First-principles data

| crystal | symmetry | system | theory | remark | magnetic moment [μ_B/atom] | measured |
|---|---|---|---|---|---|---|
| TiIrCo4 | F-43m | -1.2% uniaxial strain along [001] | MS-B86bl | doubtful | 1.0 | - |
| MnCo2Al | Fm-3m | +1.6% biaxial strain in the (110) plane | DFT-LDA | - | 1.0 | unstrained MnCo2Al (Fm-3m): saturation moment per atom = 1 μB |
| V₃S₂Te₄ | P3m1, trigonal | ferromagnetically ordered | DFT-LDA | - | 0.2 | - |
| Ce₂O₂S | P-3m1, trigonal | - | DFT (PBEsol) | doubtful: the smearing may have much effect on the result | 0.4 | - |
| FeCl₂F₆ | R-3, rhombohedral | at a pressure of 1.5 GPa | r2SCAN+D3(BJ) | - | 0.2 | - |
| CoO | F-43m, cubic | noncollinear tetrahedral spin configuration | DFT (PBEsol) | doubtful | 0.0 | - |
| Ca₂MnI₆ | P-31m, trigonal | at a pressure of 2 GPa | rev-vdW-DF2 | - | 0.6 | - |
| Hf₅MoCo₄ | P4/mmm, tetragonal | - | DFT (PBEsol) | - | 0.1 | - |
| MnFe₃Co₃Pt | Pmm2, orthorhombic | +2.4% (010) biaxial strain | DFT (PBEsol) | - | 2.0 | - |
| Fr₂CuCl₅ | P4/mmm, tetragonal | - | N12-SX | - | 0.1 | - |
| CaEu2Al6Ge6 | P-31m | - | DFT (PBEsol) | - | 0.9 | - |
| Ti₂SiCrC₄ | P3m1, trigonal | cell parameters taken from Ti₂SiMoC₄ | OFR2 | - | 0.2 | - |